wurtzite zinc oxide (P6_3mc, No. 186), nitrogen-on-oxygen substitution paired with a zinc monovacancy (N_{O}–V_{Zn}), charge 0, spin 1/2, about C1 symmetry, nucleus: Zn with 3 O at 1.96 to 2.02 Å and 1 N at 1.99 Å, 1.99 Å from the atom with the most spin
functional: r²SCAN on HSE06 geometries
remark: this charge is never the stable one; the isotropic part lacks core polarization
isotropic part of the zinc-67 hyperfine coupling: -14.7 MHz
⁶⁷Zn anisotropic hyperfine constant b (A∥ = a + 2b): 2.16 MHz